Relaxed structures from a DFT study of the etch step (*O)2SiF2 + HF(g) + H2O(g) → (*O)SiF3 + *OH + H2O(g) (HF breaking the Si-O back bond, with H2O as the proton's relay; once the site has reacted with 1 HF) on amorphous SiO2 with 1.4 free OH per nm²

They can include metastable forms, forms that only their symmetry keeps from distorting, and reference structures, such as a clean host or a free molecule. Many lattices were held, and may come from another functional. Learned potentials proposed many of the starting structures, and made any amorphous part.

A slab (3 F, 9 H, 57 O and 29 Si atoms), relaxed in r2SCAN+rVV10 with the first 34 atoms held:
98
Lattice="12.0481 0 0 -0.1842 12.0409 0 0 0 25" pbc="T T F"
H 6.495 8.504 6
H 1.397 2.37 6.221
H 5.891 4.253 6.189
H 11.44 11.547 6.235
O 0.269 11.591 6.618
O 0.771 2.226 6.933
O 8.161 3.645 7.092
H 10.633 4.226 7.212
Si 6.606 3.958 7.436
Si 6.571 8.685 7.449
Si 0.771 0.764 7.654
O 7.192 10.182 7.744
H 2.94 4.14 7.884
Si 9.444 3.98 8.027
O 5.941 2.668 8.148
O 7.549 7.546 8.092
O 5.076 8.57 8.086
O 2.237 0.405 8.21
O 6.488 5.182 8.481
O 9.145 0.083 8.704
O 11.695 0.874 8.784
O 9.067 5.368 8.81
O 3.884 10.753 8.875
O 9.703 2.679 8.951
Si 7.654 6.183 8.968
Si 7.948 10.878 9.001
Si 3.326 0.06 9.347
Si 10.2 1.178 9.301
Si 4.285 9.267 9.312
O 8.806 9.659 9.647
O 2.968 8.441 9.835
O 6.863 11.426 10.101
O 5.329 9.28 10.562
O 2.308 11.819 10.685
Si 2.933 4.28 9.358
O 2.953 5.878 9.492
O 4.481 1.153 9.655
Si 5.333 2.526 9.652
O 4.314 3.72 9.994
O 1.72 3.609 10.236
O 7.339 6.446 10.52
Si 2.838 7.03 10.592
O 6.519 2.668 10.769
O 10.34 1.021 10.882
Si 9.21 9.507 11.242
O 1.401 6.819 11.322
O 4.137 7.035 11.578
O 9.089 3.178 11.654
O 9.037 7.986 11.734
O 10.662 10.062 11.683
Si 7.085 11.545 11.678
Si 1.308 3.286 11.789
Si 7.625 2.535 11.936
O 11.748 3.061 11.885
Si 5.028 8.369 11.911
Si 10.383 2.213 11.976
Si 7.735 7.047 11.968
O 7.916 0.94 12.084
O 8.138 10.401 12.056
Si 2.061 0.266 12.188
O 2.069 1.913 12.264
O 6.451 7.903 12.491
O 0.361 11.839 12.541
O 5.785 11.519 12.629
O 1.651 4.614 12.706
Si 1.196 6.195 12.814
O 4.149 9.259 12.917
Si 11.403 10.651 13.015
O 8.154 5.932 13.052
H 7.565 5.204 13.283
O 2.894 11.616 13.264
O 10.185 1.451 13.368
O 7.202 3.076 13.413
O 11.753 6.288 13.468
O 0.293 9.45 13.581
O 2.048 7.272 13.71
Si 3.623 10.341 13.988
O 10.274 11.181 14.119
Si 9.297 0.338 14.218
Si 6.107 11.725 14.24
O 7.725 11.426 14.365
Si 1.346 8.559 14.459
O 6.098 1.192 14.801
O 9.912 7.609 14.841
Si 7.277 2.319 14.88
O 2.534 9.561 14.93
O 4.91 10.829 14.884
Si 11.314 6.796 14.969
F 7.485 8.529 14.99
O 8.681 1.536 15.224
O 0.397 7.823 15.563
Si 8.729 8.058 15.812
O 7.003 3.501 15.935
H 10.439 4.975 15.935
O 11.188 5.571 16.011
F 8.28 6.867 16.736
F 9.172 9.242 16.743
H 7.093 3.327 16.874

A slab (3 F, 11 H, 58 O and 29 Si atoms), relaxed in r2SCAN+rVV10 with the first 34 atoms held:
101
Lattice="12.0481 0 0 -0.1842 12.0409 0 0 0 25" pbc="T T F"
H 6.495 8.504 6
H 1.397 2.37 6.221
H 5.891 4.253 6.189
H 11.44 11.547 6.235
O 0.269 11.591 6.618
O 0.771 2.226 6.933
O 8.161 3.645 7.092
H 10.633 4.226 7.212
Si 6.606 3.958 7.436
Si 6.571 8.685 7.449
Si 0.771 0.764 7.654
O 7.192 10.182 7.744
H 2.94 4.14 7.884
Si 9.444 3.98 8.027
O 5.941 2.668 8.148
O 7.549 7.546 8.092
O 5.076 8.57 8.086
O 2.237 0.405 8.21
O 6.488 5.182 8.481
O 9.145 0.083 8.704
O 11.695 0.874 8.784
O 9.067 5.368 8.81
O 3.884 10.753 8.875
O 9.703 2.679 8.951
Si 7.654 6.183 8.968
Si 7.948 10.878 9.001
Si 3.326 0.06 9.347
Si 10.2 1.178 9.301
Si 4.285 9.267 9.312
O 8.806 9.659 9.647
O 2.968 8.441 9.835
O 6.863 11.426 10.101
O 5.329 9.28 10.562
O 2.308 11.819 10.685
Si 3.01 4.268 9.355
O 3.034 5.868 9.465
O 4.479 1.141 9.639
Si 5.369 2.479 9.658
O 4.392 3.707 10.014
O 1.791 3.589 10.208
O 7.346 6.425 10.531
Si 2.85 7.011 10.563
O 6.578 2.417 10.764
O 10.32 1.059 10.89
O 1.397 6.767 11.245
Si 9.195 9.472 11.223
O 4.131 7.018 11.571
O 10.648 10.06 11.582
O 9.038 3.164 11.681
O 9.032 7.961 11.729
Si 7.068 11.487 11.693
O 11.756 3.142 11.771
Si 1.33 3.296 11.751
Si 4.99 8.369 11.901
Si 10.408 2.286 11.965
Si 7.61 2.491 12.005
Si 7.696 7.054 11.979
O 8.097 10.327 12.056
Si 2.025 0.266 12.172
O 8.039 0.831 12.314
O 2.032 1.906 12.255
O 6.428 7.95 12.466
O 0.317 11.841 12.485
O 5.738 11.528 12.585
O 1.713 4.606 12.665
Si 1.186 6.165 12.747
O 4.054 9.248 12.865
Si 11.317 10.69 12.928
O 8.019 5.952 13.094
O 2.828 11.603 13.263
O 10.281 1.574 13.384
O 6.987 3.005 13.383
O 11.749 6.174 13.396
O 1.953 7.317 13.626
O 0.116 9.487 13.615
Si 9.137 0.468 13.929
O 10.075 11.239 13.893
Si 3.508 10.292 13.963
Si 5.979 11.669 14.23
Si 1.195 8.545 14.416
O 7.595 11.336 14.403
F 9.233 4.614 14.68
Si 8.486 6.099 14.671
O 5.921 1.113 14.774
F 7.615 7.629 14.792
O 4.817 10.725 14.846
Si 7.055 2.285 14.874
O 2.394 9.539 14.886
O 8.503 1.538 15.014
Si 11.399 6.491 14.986
O 9.853 6.953 15.036
H 8.217 10.291 15.207
H 8.233 8.643 15.412
O 0.268 7.76 15.495
H 9.6 9.5 15.517
O 8.664 9.534 15.771
H 11.159 4.491 15.856
O 11.764 5.238 15.932
F 7.536 5.649 15.908
O 6.664 3.215 16.092
H 7.026 4.113 16.16

A slab (3 F, 11 H, 58 O and 29 Si atoms), relaxed in r2SCAN+rVV10 with the first 34 atoms held:
101
Lattice="12.0481 0 0 -0.1842 12.0409 0 0 0 25" pbc="T T F"
H 6.495 8.504 6
H 1.397 2.37 6.221
H 5.891 4.253 6.189
H 11.44 11.547 6.235
O 0.269 11.591 6.618
O 0.771 2.226 6.933
O 8.161 3.645 7.092
H 10.633 4.226 7.212
Si 6.606 3.958 7.436
Si 6.571 8.685 7.449
Si 0.771 0.764 7.654
O 7.192 10.182 7.744
H 2.94 4.14 7.884
Si 9.444 3.98 8.027
O 5.941 2.668 8.148
O 7.549 7.546 8.092
O 5.076 8.57 8.086
O 2.237 0.405 8.21
O 6.488 5.182 8.481
O 9.145 0.083 8.704
O 11.695 0.874 8.784
O 9.067 5.368 8.81
O 3.884 10.753 8.875
O 9.703 2.679 8.951
Si 7.654 6.183 8.968
Si 7.948 10.878 9.001
Si 3.326 0.06 9.347
Si 10.2 1.178 9.301
Si 4.285 9.267 9.312
O 8.806 9.659 9.647
O 2.968 8.441 9.835
O 6.863 11.426 10.101
O 5.329 9.28 10.562
O 2.308 11.819 10.685
Si 2.969 4.264 9.357
O 2.991 5.864 9.472
O 4.481 1.144 9.644
Si 5.354 2.498 9.659
O 4.352 3.709 10.005
O 1.75 3.582 10.217
O 7.372 6.429 10.54
Si 2.861 7.013 10.571
O 6.547 2.522 10.776
O 10.308 1.035 10.888
Si 9.232 9.518 11.215
O 1.418 6.786 11.282
O 4.169 7.01 11.548
O 10.685 10.098 11.588
O 9.042 3.155 11.718
O 9.073 7.999 11.701
Si 7.074 11.502 11.688
O 11.748 3.066 11.84
Si 1.316 3.266 11.767
Si 5.013 8.366 11.903
Si 10.378 2.227 11.993
Si 7.588 2.496 12.015
Si 7.745 7.102 11.959
O 8.155 10.382 12.047
Si 2.057 0.258 12.186
O 7.947 0.869 12.242
O 2.07 1.899 12.261
O 6.466 7.971 12.484
O 0.344 11.858 12.523
O 5.756 11.425 12.596
O 1.685 4.587 12.674
Si 1.182 6.148 12.762
O 4.053 9.204 12.879
Si 11.366 10.684 12.948
O 8.108 6.071 13.132
O 2.856 11.574 13.268
O 10.218 1.476 13.393
O 7.035 3.01 13.433
O 11.72 6.176 13.367
O 0.183 9.459 13.564
O 1.959 7.253 13.687
Si 3.538 10.264 13.979
O 10.159 11.187 13.992
Si 9.147 0.375 14.07
Si 6.036 11.605 14.228
Si 1.215 8.521 14.422
O 7.654 11.318 14.389
O 5.95 1.057 14.748
Si 8 6.195 14.75
Si 7.064 2.24 14.901
Si 11.305 6.544 14.919
O 9.748 7.094 14.878
O 2.415 9.509 14.902
O 4.856 10.678 14.857
F 6.517 5.53 14.959
O 8.52 1.51 15.104
H 9.771 10.01 15.233
H 9.635 8.068 15.302
F 7.505 7.577 15.401
F 8.75 4.99 15.501
O 0.21 7.764 15.463
H 6.512 4.103 15.927
O 11.494 5.283 15.893
O 9.471 9.339 15.881
H 8.512 9.453 15.916
H 10.731 4.713 16.032
O 6.671 3.168 16.129

A slab (3 F, 11 H, 58 O and 29 Si atoms), relaxed in r2SCAN+rVV10 with the first 34 atoms held:
101
Lattice="12.0481 0 0 -0.1842 12.0409 0 0 0 25" pbc="T T F"
H 6.495 8.504 6
H 1.397 2.37 6.221
H 5.891 4.253 6.189
H 11.44 11.547 6.235
O 0.269 11.591 6.618
O 0.771 2.226 6.933
O 8.161 3.645 7.092
H 10.633 4.226 7.212
Si 6.606 3.958 7.436
Si 6.571 8.685 7.449
Si 0.771 0.764 7.654
O 7.192 10.182 7.744
H 2.94 4.14 7.884
Si 9.444 3.98 8.027
O 5.941 2.668 8.148
O 7.549 7.546 8.092
O 5.076 8.57 8.086
O 2.237 0.405 8.21
O 6.488 5.182 8.481
O 9.145 0.083 8.704
O 11.695 0.874 8.784
O 9.067 5.368 8.81
O 3.884 10.753 8.875
O 9.703 2.679 8.951
Si 7.654 6.183 8.968
Si 7.948 10.878 9.001
Si 3.326 0.06 9.347
Si 10.2 1.178 9.301
Si 4.285 9.267 9.312
O 8.806 9.659 9.647
O 2.968 8.441 9.835
O 6.863 11.426 10.101
O 5.329 9.28 10.562
O 2.308 11.819 10.685
Si 2.93 4.266 9.359
O 2.945 5.866 9.485
O 4.486 1.15 9.654
Si 5.342 2.523 9.664
O 4.316 3.716 9.995
O 1.717 3.575 10.225
O 7.35 6.444 10.531
Si 2.849 7.019 10.585
O 6.514 2.654 10.805
O 10.311 1.022 10.883
Si 9.248 9.524 11.224
O 1.426 6.802 11.333
O 4.173 7.015 11.545
O 9.061 3.159 11.728
O 9.049 8.002 11.707
O 10.706 10.057 11.654
Si 7.091 11.525 11.676
Si 1.311 3.257 11.785
O 11.747 3.029 11.898
Si 7.716 7.123 11.942
Si 5.002 8.379 11.901
Si 10.368 2.196 12.001
Si 7.587 2.529 12.017
O 8.207 10.439 12.043
Si 2.07 0.248 12.197
O 7.869 0.92 12.151
O 2.077 1.89 12.267
O 6.455 7.997 12.491
O 5.795 11.375 12.612
O 0.37 11.824 12.559
O 1.699 4.577 12.684
Si 1.223 6.148 12.817
O 4.056 9.217 12.882
Si 11.423 10.624 13.008
O 7.973 6.028 13.102
O 2.896 11.591 13.277
O 10.18 1.387 13.372
O 7.155 3.012 13.504
O 11.786 6.191 13.459
O 0.288 9.415 13.573
O 2.055 7.231 13.724
Si 3.581 10.285 13.993
O 10.267 11.129 14.122
Si 9.259 0.287 14.197
Si 6.097 11.587 14.224
O 7.719 11.298 14.386
Si 1.318 8.504 14.465
Si 7.554 6.07 14.648
O 6.044 1.046 14.744
F 6.116 5.414 14.795
O 9.866 7.335 14.793
Si 7.192 2.188 14.941
O 2.494 9.522 14.942
O 4.909 10.684 14.87
Si 11.323 6.665 14.977
O 8.626 1.439 15.215
F 7.32 7.488 15.288
H 9.644 8.08 15.422
F 8.493 5.159 15.518
O 0.356 7.775 15.547
H 9.764 10.029 15.617
O 11.367 5.411 15.992
H 6.228 3.819 16.09
H 10.544 4.932 16.127
H 8.405 9.576 16.136
O 6.853 3.098 16.21
O 9.35 9.431 16.26

A slab (3 F, 11 H, 58 O and 29 Si atoms), relaxed in r2SCAN+rVV10 with the first 34 atoms held:
101
Lattice="12.0481 0 0 -0.1842 12.0409 0 0 0 25" pbc="T T F"
H 6.495 8.504 6
H 1.397 2.37 6.221
H 5.891 4.253 6.189
H 11.44 11.547 6.235
O 0.269 11.591 6.618
O 0.771 2.226 6.933
O 8.161 3.645 7.092
H 10.633 4.226 7.212
Si 6.606 3.958 7.436
Si 6.571 8.685 7.449
Si 0.771 0.764 7.654
O 7.192 10.182 7.744
H 2.94 4.14 7.884
Si 9.444 3.98 8.027
O 5.941 2.668 8.148
O 7.549 7.546 8.092
O 5.076 8.57 8.086
O 2.237 0.405 8.21
O 6.488 5.182 8.481
O 9.145 0.083 8.704
O 11.695 0.874 8.784
O 9.067 5.368 8.81
O 3.884 10.753 8.875
O 9.703 2.679 8.951
Si 7.654 6.183 8.968
Si 7.948 10.878 9.001
Si 3.326 0.06 9.347
Si 10.2 1.178 9.301
Si 4.285 9.267 9.312
O 8.806 9.659 9.647
O 2.968 8.441 9.835
O 6.863 11.426 10.101
O 5.329 9.28 10.562
O 2.308 11.819 10.685
Si 2.929 4.269 9.361
O 2.942 5.868 9.493
O 4.486 1.151 9.655
Si 5.342 2.523 9.666
O 4.317 3.718 9.993
O 1.718 3.583 10.231
O 7.34 6.448 10.528
Si 2.845 7.022 10.592
O 6.508 2.651 10.816
O 10.309 1.018 10.884
Si 9.256 9.519 11.22
O 1.424 6.812 11.345
O 4.17 7.018 11.552
O 10.72 10.043 11.635
O 9.059 3.156 11.719
O 9.047 7.997 11.704
Si 7.098 11.52 11.675
Si 1.305 3.263 11.789
O 11.742 3.03 11.893
Si 7.71 7.127 11.936
Si 4.999 8.384 11.902
Si 10.367 2.193 12.001
Si 7.591 2.522 12.02
O 8.215 10.435 12.04
Si 2.07 0.254 12.195
O 7.87 0.914 12.153
O 2.075 1.897 12.268
O 6.452 8.001 12.494
O 0.371 11.827 12.548
O 5.805 11.365 12.616
O 1.672 4.585 12.696
Si 1.207 6.161 12.83
O 4.054 9.224 12.881
Si 11.429 10.617 12.993
O 7.953 6.016 13.088
O 2.901 11.602 13.278
O 10.176 1.403 13.381
O 7.182 3 13.519
O 11.768 6.23 13.47
O 0.32 9.415 13.537
O 2.055 7.228 13.744
Si 3.583 10.294 13.991
O 10.273 11.12 14.081
Si 9.292 0.266 14.203
Si 6.107 11.576 14.225
O 7.73 11.274 14.394
Si 1.326 8.519 14.464
Si 7.503 6.022 14.621
O 6.065 1.035 14.748
F 6.085 5.332 14.765
O 9.86 7.454 14.758
O 2.503 9.532 14.946
O 4.914 10.682 14.872
Si 7.223 2.165 14.95
Si 11.295 6.746 14.974
O 8.646 1.403 15.235
F 7.255 7.426 15.285
H 9.605 8.196 15.367
F 8.49 5.161 15.486
O 0.353 7.82 15.554
H 8.487 9.943 15.612
O 11.293 5.509 16.012
H 6.219 3.755 16.112
H 10.491 4.982 16.061
O 6.89 3.076 16.224
O 9.028 9.478 16.271
H 8.396 9.145 16.917

A slab (3 F, 11 H, 58 O and 29 Si atoms), relaxed in r2SCAN+rVV10 with the first 34 atoms held:
101
Lattice="12.0481 0 0 -0.1842 12.0409 0 0 0 25" pbc="T T F"
H 6.495 8.504 6
H 1.397 2.37 6.221
H 5.891 4.253 6.189
H 11.44 11.547 6.235
O 0.269 11.591 6.618
O 0.771 2.226 6.933
O 8.161 3.645 7.092
H 10.633 4.226 7.212
Si 6.606 3.958 7.436
Si 6.571 8.685 7.449
Si 0.771 0.764 7.654
O 7.192 10.182 7.744
H 2.94 4.14 7.884
Si 9.444 3.98 8.027
O 5.941 2.668 8.148
O 7.549 7.546 8.092
O 5.076 8.57 8.086
O 2.237 0.405 8.21
O 6.488 5.182 8.481
O 9.145 0.083 8.704
O 11.695 0.874 8.784
O 9.067 5.368 8.81
O 3.884 10.753 8.875
O 9.703 2.679 8.951
Si 7.654 6.183 8.968
Si 7.948 10.878 9.001
Si 3.326 0.06 9.347
Si 10.2 1.178 9.301
Si 4.285 9.267 9.312
O 8.806 9.659 9.647
O 2.968 8.441 9.835
O 6.863 11.426 10.101
O 5.329 9.28 10.562
O 2.308 11.819 10.685
Si 2.909 4.263 9.366
O 2.925 5.863 9.501
O 4.487 1.15 9.659
Si 5.336 2.531 9.655
O 4.296 3.71 9.995
O 1.696 3.582 10.244
O 7.377 6.455 10.538
Si 2.85 7.024 10.596
O 6.546 2.712 10.736
O 10.291 1.009 10.89
Si 9.298 9.543 11.202
O 1.438 6.82 11.368
O 4.18 7.022 11.549
O 10.805 9.995 11.537
O 9.056 8.038 11.743
Si 7.138 11.534 11.675
O 9.081 3.134 11.816
Si 1.291 3.244 11.803
O 11.741 2.971 11.941
Si 7.721 7.152 11.943
Si 5 8.394 11.902
Si 7.565 2.557 11.987
O 8.32 10.515 12.029
O 7.804 0.96 12.13
Si 10.363 2.126 12.069
Si 2.1 0.253 12.2
O 2.096 1.895 12.277
O 6.457 8.023 12.485
O 0.409 11.803 12.547
O 5.891 11.256 12.647
O 1.65 4.573 12.71
Si 1.227 6.156 12.844
O 4.049 9.22 12.887
Si 11.47 10.57 12.922
O 7.96 6.091 13.147
O 2.945 11.616 13.279
O 10.242 1.295 13.438
O 7 3.094 13.408
O 11.787 6.269 13.488
O 0.373 9.356 13.46
O 2.099 7.192 13.775
Si 3.626 10.309 13.998
O 10.294 10.963 13.995
Si 6.167 11.555 14.247
Si 9.373 0.245 14.399
Si 1.378 8.515 14.436
H 9.833 8.463 14.438
O 7.781 11.309 14.502
Si 7.416 6.205 14.649
O 6.008 1.033 14.654
Si 7.08 2.249 14.824
F 5.978 5.555 14.762
O 9.864 7.579 14.821
O 2.522 9.55 14.942
O 4.951 10.67 14.89
Si 11.295 6.82 14.966
O 8.527 1.591 15.105
F 7.218 7.651 15.22
O 0.381 7.862 15.547
F 8.341 5.375 15.615
H 6.043 3.877 15.92
O 11.138 5.601 16.006
O 10.165 0.147 16.054
O 6.673 3.169 16.081
H 10.261 5.212 16.081
H 10.307 11.315 16.315
H 9.635 0.59 16.735

A slab (3 F, 11 H, 58 O and 29 Si atoms), relaxed in r2SCAN+rVV10 with the first 34 atoms held:
101
Lattice="12.0481 0 0 -0.1842 12.0409 0 0 0 25" pbc="T T F"
H 6.495 8.504 6
H 1.397 2.37 6.221
H 5.891 4.253 6.189
H 11.44 11.547 6.235
O 0.269 11.591 6.618
O 0.771 2.226 6.933
O 8.161 3.645 7.092
H 10.633 4.226 7.212
Si 6.606 3.958 7.436
Si 6.571 8.685 7.449
Si 0.771 0.764 7.654
O 7.192 10.182 7.744
H 2.94 4.14 7.884
Si 9.444 3.98 8.027
O 5.941 2.668 8.148
O 7.549 7.546 8.092
O 5.076 8.57 8.086
O 2.237 0.405 8.21
O 6.488 5.182 8.481
O 9.145 0.083 8.704
O 11.695 0.874 8.784
O 9.067 5.368 8.81
O 3.884 10.753 8.875
O 9.703 2.679 8.951
Si 7.654 6.183 8.968
Si 7.948 10.878 9.001
Si 3.326 0.06 9.347
Si 10.2 1.178 9.301
Si 4.285 9.267 9.312
O 8.806 9.659 9.647
O 2.968 8.441 9.835
O 6.863 11.426 10.101
O 5.329 9.28 10.562
O 2.308 11.819 10.685
Si 2.93 4.265 9.358
O 2.958 5.866 9.495
O 4.484 1.151 9.651
Si 5.339 2.522 9.657
O 4.318 3.718 9.993
O 1.715 3.585 10.221
O 7.35 6.441 10.533
Si 2.843 7.024 10.584
O 6.523 2.665 10.776
O 10.33 1.035 10.883
Si 9.229 9.537 11.229
O 1.423 6.818 11.332
O 4.167 7.018 11.565
O 10.673 10.104 11.645
O 9.071 3.172 11.706
O 9.063 8.008 11.711
Si 7.075 11.531 11.682
Si 1.316 3.264 11.784
O 11.753 3.048 11.902
Si 7.746 7.104 11.947
Si 5.024 8.388 11.913
Si 10.376 2.207 12.003
Si 7.606 2.516 11.973
O 8.138 10.392 12.047
O 7.905 0.92 12.095
Si 2.061 0.259 12.191
O 2.086 1.902 12.257
O 6.458 7.935 12.502
O 0.353 11.86 12.544
O 5.77 11.46 12.616
O 1.699 4.593 12.674
H 4.687 5.495 12.71
Si 1.215 6.154 12.809
O 4.089 9.224 12.903
Si 11.393 10.67 13.002
H 5.651 4.332 13.136
O 8.107 5.989 13.052
O 4.778 4.723 13.29
O 2.88 11.59 13.266
O 10.175 1.426 13.381
O 7.102 3.011 13.433
O 11.769 6.184 13.44
O 0.283 9.448 13.514
O 2.015 7.243 13.738
Si 3.578 10.303 13.997
O 10.252 11.164 14.102
Si 9.26 0.313 14.216
Si 6.081 11.661 14.237
Si 1.275 8.543 14.44
O 7.7 11.366 14.354
Si 8.626 5.886 14.571
O 6.039 1.114 14.787
F 9.213 4.427 14.761
H 4.624 4.785 14.809
Si 7.198 2.26 14.935
O 2.473 9.532 14.924
O 4.892 10.741 14.868
Si 11.405 6.567 15.009
O 9.81 6.906 14.955
O 8.623 1.493 15.207
F 7.413 6.118 15.53
O 0.248 7.844 15.496
F 4.65 4.673 15.775
H 11.242 4.55 15.965
O 11.753 5.362 16.018
O 6.92 3.302 16.099
H 6.091 3.826 16.097

A slab (3 F, 11 H, 58 O and 29 Si atoms), relaxed in r2SCAN+rVV10 with the first 34 atoms held:
101
Lattice="12.0481 0 0 -0.1842 12.0409 0 0 0 25" pbc="T T F"
H 6.495 8.504 6
H 1.397 2.37 6.221
H 5.891 4.253 6.189
H 11.44 11.547 6.235
O 0.269 11.591 6.618
O 0.771 2.226 6.933
O 8.161 3.645 7.092
H 10.633 4.226 7.212
Si 6.606 3.958 7.436
Si 6.571 8.685 7.449
Si 0.771 0.764 7.654
O 7.192 10.182 7.744
H 2.94 4.14 7.884
Si 9.444 3.98 8.027
O 5.941 2.668 8.148
O 7.549 7.546 8.092
O 5.076 8.57 8.086
O 2.237 0.405 8.21
O 6.488 5.182 8.481
O 9.145 0.083 8.704
O 11.695 0.874 8.784
O 9.067 5.368 8.81
O 3.884 10.753 8.875
O 9.703 2.679 8.951
Si 7.654 6.183 8.968
Si 7.948 10.878 9.001
Si 3.326 0.06 9.347
Si 10.2 1.178 9.301
Si 4.285 9.267 9.312
O 8.806 9.659 9.647
O 2.968 8.441 9.835
O 6.863 11.426 10.101
O 5.329 9.28 10.562
O 2.308 11.819 10.685
Si 2.933 4.269 9.357
O 2.95 5.867 9.488
O 4.483 1.151 9.658
Si 5.34 2.523 9.658
O 4.315 3.714 9.994
O 1.719 3.576 10.222
O 7.358 6.443 10.532
Si 2.859 7.022 10.588
O 6.514 2.66 10.792
O 10.328 1.028 10.882
Si 9.231 9.533 11.228
O 1.435 6.808 11.335
O 4.175 7.02 11.553
O 10.678 10.104 11.64
O 9.073 3.17 11.722
O 9.067 8.007 11.713
Si 7.081 11.53 11.68
Si 1.311 3.264 11.78
O 11.756 3.023 11.902
Si 7.745 7.102 11.949
Si 5.026 8.371 11.909
Si 10.372 2.194 12.006
Si 7.608 2.513 11.98
O 8.147 10.397 12.047
O 7.914 0.918 12.087
Si 2.068 0.251 12.193
O 2.109 1.908 12.282
O 6.47 7.951 12.5
O 0.36 11.863 12.546
O 5.779 11.471 12.624
O 1.685 4.579 12.687
Si 1.227 6.153 12.813
O 4.097 9.226 12.897
Si 11.404 10.66 12.996
O 8.115 5.992 13.055
H 5.249 3.367 13.348
O 2.895 11.6 13.271
O 10.179 1.408 13.382
H 3.774 2.893 13.426
O 11.779 6.188 13.44
O 7.104 2.973 13.455
O 4.342 3.67 13.524
O 0.303 9.444 13.499
O 2.024 7.238 13.747
Si 3.59 10.296 13.993
O 10.272 11.146 14.109
Si 9.279 0.29 14.224
Si 6.096 11.648 14.245
Si 1.285 8.54 14.438
O 7.714 11.353 14.357
Si 8.631 5.879 14.571
F 9.221 4.417 14.75
O 6.06 1.098 14.816
H 4.409 4.21 14.95
O 2.478 9.536 14.921
O 4.901 10.735 14.87
Si 7.236 2.233 14.964
Si 11.412 6.571 15.008
O 9.816 6.897 14.963
O 8.656 1.463 15.231
F 7.427 6.098 15.543
O 0.249 7.854 15.494
F 4.614 4.505 15.855
H 11.252 4.559 15.972
O 11.772 5.366 16.016
O 6.965 3.273 16.13
H 6.128 3.783 16.148

A slab (3 F, 11 H, 58 O and 29 Si atoms), relaxed in r2SCAN+rVV10 with the first 34 atoms held:
101
Lattice="12.0481 0 0 -0.1842 12.0409 0 0 0 25" pbc="T T F"
H 6.495 8.504 6
H 1.397 2.37 6.221
H 5.891 4.253 6.189
H 11.44 11.547 6.235
O 0.269 11.591 6.618
O 0.771 2.226 6.933
O 8.161 3.645 7.092
H 10.633 4.226 7.212
Si 6.606 3.958 7.436
Si 6.571 8.685 7.449
Si 0.771 0.764 7.654
O 7.192 10.182 7.744
H 2.94 4.14 7.884
Si 9.444 3.98 8.027
O 5.941 2.668 8.148
O 7.549 7.546 8.092
O 5.076 8.57 8.086
O 2.237 0.405 8.21
O 6.488 5.182 8.481
O 9.145 0.083 8.704
O 11.695 0.874 8.784
O 9.067 5.368 8.81
O 3.884 10.753 8.875
O 9.703 2.679 8.951
Si 7.654 6.183 8.968
Si 7.948 10.878 9.001
Si 3.326 0.06 9.347
Si 10.2 1.178 9.301
Si 4.285 9.267 9.312
O 8.806 9.659 9.647
O 2.968 8.441 9.835
O 6.863 11.426 10.101
O 5.329 9.28 10.562
O 2.308 11.819 10.685
Si 2.934 4.261 9.355
O 2.94 5.862 9.475
O 4.481 1.151 9.652
Si 5.342 2.52 9.659
O 4.319 3.716 9.996
O 1.719 3.567 10.215
O 7.386 6.436 10.54
Si 2.853 7.017 10.572
O 6.526 2.636 10.777
O 10.327 1.038 10.884
Si 9.234 9.532 11.225
O 1.426 6.804 11.321
O 4.162 7.006 11.542
O 10.689 10.095 11.636
O 9.059 3.167 11.73
O 9.073 8.014 11.721
Si 7.081 11.53 11.682
Si 1.319 3.249 11.775
O 11.753 3.051 11.904
Si 5.015 8.359 11.898
Si 10.372 2.212 12.002
Si 7.586 2.523 11.999
Si 7.75 7.109 11.963
O 8.172 10.418 12.045
O 7.904 0.918 12.135
Si 2.075 0.245 12.195
O 2.081 1.887 12.265
O 6.452 7.93 12.472
O 5.783 11.43 12.625
O 0.372 11.832 12.558
O 1.734 4.57 12.668
Si 1.244 6.131 12.789
O 4.075 9.2 12.889
Si 11.401 10.652 12.992
O 8.139 6.013 13.08
O 2.892 11.575 13.27
O 10.208 1.404 13.374
O 11.799 6.134 13.436
O 7.079 3.001 13.455
O 0.238 9.418 13.567
O 2.017 7.227 13.733
Si 3.586 10.274 13.987
O 10.252 11.151 14.108
Si 9.238 0.324 14.181
Si 6.092 11.611 14.247
Si 1.277 8.515 14.444
O 7.717 11.338 14.367
F 9.273 4.363 14.643
Si 8.675 5.845 14.574
O 6.037 1.057 14.812
F 7.784 8.253 14.779
Si 7.161 2.233 14.922
O 2.464 9.517 14.918
O 4.896 10.695 14.87
Si 11.499 6.452 15.023
O 9.905 6.752 15.091
O 8.611 1.493 15.175
H 8.425 8.732 15.356
O 0.275 7.782 15.519
H 9.872 10.015 15.46
F 7.501 5.795 15.632
H 11.489 4.405 15.903
O 11.952 5.243 15.989
O 6.761 3.19 16.133
H 6.936 4.136 16.105
O 9.452 9.464 16.149
H 10.134 8.841 16.425
